Simulation summary

A surface Hf atom (bonded to 6 O and F; 3.5 Å below the surface's top heavy atom; one of 2 alike) of amorphous HfO2 with 6.7 F per nm² was studied in r²SCAN on r²SCAN+rVV10 geometries (remark: one small patch, and a learned potential made the glass; the surface is metastable, as it has a lower form), where its ground-state Bader charge of Hf equals 2.66 e, its Hf Bader charge (core-hole state, incl. hole charge) equals 2.80 e and its initial-state Hf 4f7/2 CLS range over like atoms (max − min) equals 0.32 eV.